crystal & case & functional & remark & core-level F 1s binding energy (from the vacuum level of the adsorbate-free surface, calibrated to one measured line) [eV] \\
\hline
F/a-HfO$_2$ at 6.7 F atoms nm⁻² & surface F atom (bonded to Hf; 1.7 Å below the adsorbate-free surface's top heavy atom) beside intact adsorbed AsH3, surface coverage 0.84 nm⁻² & PBEsol ΔSCF on r2SCAN+rVV10 geometries & its lab check passed, but had no case like this; one small patch, and a learned potential made the glass; the surface is metastable, as it has a lower form; a bond of the surface opens & 690.31 \\